Calculated properties

gaseous Al(vinyl)3 (name: trivinylaluminium) was studied in G0W0@ωB97X-D3(BJ)//ωB97X-D3(BJ) (remark: not checked against measurements), where its binding energy of occupied level 2 (counted from the highest, with levels of like energy grouped) equals 10.3 eV, its binding energy of occupied level 3 (counted from the highest, with levels of like energy grouped) equals 10.6 eV, its binding energy of occupied level 4 (counted from the highest, with levels of like energy grouped) equals 12.5 eV, its binding energy of occupied level 5 (counted from the highest, with levels of like energy grouped) equals 13.7 eV, its binding energy of occupied level 6 (counted from the highest, with levels of like energy grouped) equals 14.2 eV and its binding energy of occupied level 7 (counted from the highest, with levels of like energy grouped) equals 15.6 eV.
Within G0W0@ωB97X-D3(BJ)//ωB97X-D3(BJ), gaseous SnFCl (name: chlorofluorotin) (remark: not checked against measurements) is found to have a binding energy of occupied level 2 (counted from the highest, with levels of like energy grouped) of 11.8 eV, a binding energy of occupied level 3 (counted from the highest, with levels of like energy grouped) of 11.9 eV, a binding energy of occupied level 4 (counted from the highest, with levels of like energy grouped) of 13.8 eV, a binding energy of occupied level 5 (counted from the highest, with levels of like energy grouped) of 14.0 eV, a binding energy of occupied level 6 (counted from the highest, with levels of like energy grouped) of 14.2 eV and a binding energy of occupied level 7 (counted from the highest, with levels of like energy grouped) of 16.7 eV.